Task: estimate the HSE06 result for a Bi dopant on a S site (site 2 of 4) in monoclinic B$_{2}$S$_{4}$Sr [Cc, #9] (1 in 24).
Answer: substitution energy 3.7 eV

Q: What does PET-OMat-S (machine-learned potential) give for a Na dopant on a Ca site (next to 12 Au and 2 Ca) in hexagonal Au$_{3}$BiCa$_{2}$ [P6/mmm, #191] (1 in 12)?
A: The substitution energy is 1.7 eV.

Q: What does SevenNet-0 (machine-learned potential) give for N substituting for O (6-fold site) in Ba2SrRuO6 [I4/m] (1 in 24) (remark: not the ground state)?
A: The substitution energy is 3.7 eV.

Q: What does LAK give for a Sn dopant on an As site (next to 4 Al) in trigonal Al$_{3}$As$_{2}$InSb$_{2}$ [P3m1, #156] (1 in 8) (remark: doubtful: it includes the strain energy of another functional's geometry)?
A: The substitution energy is 1.7 eV.

Q: What does r²SCAN give for a Ti dopant on a Sn site in monoclinic OSc$_{3}$Sn [C2/m, #12] (1 in 6)?
A: The substitution energy is 1.5 eV.

Task: estimate the HSE06 result for B substituting for Ge (site 4 of 4) in Sn5Ge7 [P-4m2] (1 in 14) (remark: doubtful: it includes the strain energy of another functional's geometry).
Answer: substitution energy 1.2 eV

Q: What does HSE06 give for a Te dopant on a Se site (4-fold site) in orthorhombic BiCuSe$_{2}$ [Pnma, #62] (1 in 16) (remark: doubtful: it includes the strain energy of another functional's geometry)?
A: The substitution energy is 0.3 eV.

Task: estimate the HSE06 result for Li substituting for Pd in PdZn7 [Fm-3m] (1 in 4) (remark: doubtful).
Answer: substitution energy 1.2 eV

Q: What does GGA-PBEsol give for an Y dopant on a Hf site in hexagonal dihafnium sulfide (Hf$_{2}$S) [P6$_{3}$/mmc, #194] (1 in 16)?
A: The substitution energy is 0.1 eV.

Task: estimate the r²SCAN result for a Zn dopant on a Cu site (next to 4 As and 6 Cu) in rhombohedral As$_{2}$CaCu$_{4}$ [R$\bar{3}$m, #166] (1 in 16).
Answer: substitution energy 0.2 eV

Task: estimate the r²SCAN result for a Cs dopant on a K site in rhombohedral perovskite potassium niobate (1 in 9) (remark: doubtful: it includes the strain energy of another functional's geometry).
Answer: substitution energy 1.4 eV

Task: estimate the HSE06+D3(BJ) result for Nb substituting for Ta (site 3 of 4) in Ta4MoSe10 [Cm] (1 in 12).
Answer: substitution energy -0.1 eV

Q: What does GGA-PBEsol give for an Y dopant on a Ba site in orthorhombic perovskite barium titanate (1 in 8)?
A: The substitution energy is -0.3 eV.

Task: estimate the vdW-DF-cx result for a Lu dopant on a Mg site (6-fold site) in trigonal Mg$_{3}$Nb$_{6}$O$_{11}$ [P$\bar{3}$m1, #164] (1 in 6) (remark: doubtful: it includes the strain energy of another functional's geometry).
Answer: substitution energy -0.7 eV

Task: estimate the BEEF-vdW result for a Ni dopant on a Cu site (14-fold site) in rhombohedral Cu$_{17}$In$_{2}$ [R$\bar{3}$m, #166] (1 in 34) (remark: doubtful: it includes the strain energy of another functional's geometry).
Answer: substitution energy 0.0 eV

Task: estimate the r²SCAN result for a Sn dopant on an In site in hexagonal C$_{2}$Hf$_{4}$InMg [P$\bar{6}$m2, #187] (1 in 4).
Answer: substitution energy -0.3 eV

Task: estimate the HSE06 result for Ti substituting for Sc (next to 5 Cl and 1 Co) in Sc7CoCl12 [R-3] (1 in 14).
Answer: substitution energy 1.1 eV

Q: What does r2SCAN+SOC give for a Bi dopant on a Pb site (site 1 of 4) in triclinic Pb$_{7}$Se$_{2}$Te$_{5}$ [P$\bar{1}$, #2] (1 in 14) (remark: doubtful: it includes the strain energy of another functional's geometry)?
A: The substitution energy is 0.8 eV.

Q: What does SG4 give for a Ga dopant on an Al site in tetragonal AlMgY$_{2}$ [P4/mmm, #123] (1 in 8) (remark: doubtful: it includes the strain energy of another functional's geometry)?
A: The substitution energy is -0.3 eV.

Task: estimate the BEEF-vdW result for a Ni dopant on a Si site in tetragonal Pd$_{5}$ScSi [P4/mmm, #123] (1 in 4) (remark: doubtful: it includes the strain energy of another functional's geometry).
Answer: substitution energy 3.2 eV

Q: What does HSE06 give for a Zn dopant on a Ga site in orthorhombic AlGaPdRu [Pmmm, #47] (1 in 8)?
A: The substitution energy is 0.1 eV.

Q: What does HSE06 give for N substituting for O (site 1 of 3) in Sr4Fe4O11 [Cmmm] (1 in 22) (remark: not the ground state)?
A: The substitution energy is 4.4 eV.

Task: estimate the r²SCAN result for S substituting for O in La3BiO [R-3m] (1 in 9) (remark: doubtful).
Answer: substitution energy 2.3 eV

Q: What does r²SCAN give for a La dopant on a Ba site in tetragonal AuBa$_{2}$ [I4/mmm, #139] (1 in 18)?
A: The substitution energy is 0.2 eV.